First-principles data

Compound & Space group & System & Theory & Computed lowest direct band-gap energy E$_{dir}$ [eV] \\
\hline
orthorhombic ordered TlI$_{0.5}$Cl$_{0.5}$ & Amm2, no. 38 & +1% equibiaxial strain in (001) & LDA (VWN) & 1.576 \\